First-principles data

Q: What does DFT-r2SCAN give for MgCd<sub>2</sub>Nd in Fm-3m, No. 225?
A: The density of electronic states g(E) within roughly 0.4 eV on either side of the Fermi level is 1.360 states/eV per atom, the spin polarization near the Fermi level is 67.71 %, the highest spin moment of any atom is 3.474 μ_B and the mixing energy relative to Mg<sub>3</sub>Nd and Cd<sub>3</sub>Nd in the Fm-3m structure is -83.57 meV per atom.

Task: estimate the SevenNet-0 (machine-learned potential) result for Mg<sub>2</sub>HgZn<sub>5</sub>Se<sub>8</sub> in P3m1, No. 156 (ε = +3% along [11-20], all other strain components zero).
Answer: strain energy E<sub>s</sub> 5.094 meV per atom and applied uniaxial stress (σ > 0 for tension) 2.134 GPa

Q: What does DFT-HSE06 give for ordered InP<sub>0.4</sub>As<sub>0.6</sub> in Cm, No. 8 (at 1.5 gigapascals) (remark: without LO-TO splitting)?
A: The highest-frequency Γ mode without LO–TO splitting is 333 cm^-1.

Task: estimate the r2SCANh result for Mg<sub>2</sub>Hg<sub>2</sub>Se<sub>3</sub>Te in R3m, No. 160 (biaxial ε<sub>∥</sub> = -2%, (11-20) plane).
Answer: calculated min. direct gap 0.808 eV, strain energy E<sub>s</sub> 5.359 meV per atom and average in-plane stress (tensile positive) -1.453 GPa

Q: What does r2SCAN-L give for CaHf<sub>2</sub>Ir<sub>2</sub> in I4/mmm, No. 139?
A: The cell volume per atom is 22 Å3/atom.

Task: estimate the GFN1-xTB (tight binding) result for TiGe<sub>3</sub>C<sub>4</sub> in P3m1, No. 156.
Answer: calculated electronic band gap 0.9 eV

Q: What does DFT-PBEsol give for B19 MoRh (+4.5% [100]/[001] shear strain) (remark: without LO-TO splitting)?
A: The highest-frequency Γ mode without LO–TO splitting is 239 cm^-1.

Q: What does BEEF-vdW give for VSbO<sub>5</sub> in P4/nmm, No. 129?
A: The calculated electronic band gap is 1.7 eV.

Task: estimate the DFT-PBEsol result for gold (Au) (biaxial ε<sub>∥</sub> = -3%, (111) plane) (remark: doubtful).
Answer: strain energy E<sub>s</sub> 21.00 meV per atom

Task: estimate the HSEsol result for Cd<sub>3</sub>HgS<sub>2</sub>Te<sub>2</sub> in P3m1, No. 156 (-1% axial strain in the [0001] direction).
Answer: calculated min. direct gap 0.502 eV, strain energy E<sub>s</sub> 0.651 meV per atom and applied uniaxial stress (σ > 0 for tension) -0.643 GPa

Q: What does DFT-r2SCAN give for K<sub>2</sub>Na<sub>2</sub>HfTe<sub>4</sub> in C222, No. 21?
A: The cell volume per atom is 42 Å3/atom.

Q: What does DFT (LDA) give for MnCo2Al in Fm-3m?
A: The net spin moment is 1.0 μ_B/atom.
Experiment gives it a saturation moment per atom of 1 μB.

Q: What does BLYP give for ZnIn<sub>2</sub>SnN<sub>4</sub> in I-4, No. 82?
A: The calculated electronic band gap is 0.0 eV.

Q: What does HSE06+BSE give for Mg<sub>4</sub>HfSiO<sub>8</sub> in F-43m, No. 216?
A: The refractive index at 589 nm including excitonic effects is 1.842.

Q: What does DFT-r2SCAN give for metallic silver (Ag)?
A: The density of electronic states g(E) within roughly 0.2 eV on either side of the Fermi level is 0.257 states/eV per atom, the average Fermi velocity is 14.73 10⁵ m/s, the isotropically averaged Drude plasma energy is 9.329 eV and the bulk resistivity × MFP, directional mean is 8.521 10⁻¹⁶ Ω m².
In experiments on it, the plasma energy is 9.2 eV (Drude plasma energy).

Q: What does DFT-PBEsol give for CaLiSb in I4/mmm, No. 139?
A: The ΔH<sub>f</sub> is -0.8 eV/atom.